Computed values

* litharge (PbO), C substituting for O (C_{O}): DD-RSH-CAM (remark: further charges may be stable) zero-phonon line for hole capture in charge state +2 1.19 eV, reorganization energy for hole capture by the q = +2 defect 0.51 eV, ⟨ħω⟩ (h⁺ capture, initial q = +2) 99 meV, classical barrier height Eb for nonradiative h⁺ capture at q = +2 0.22 eV, photoluminescence peak energy for radiative recombination of a valence-band hole with the defect in charge state +2 0.68 eV, emission FWHM at 300 K for hole capture in charge state +2 0.54 eV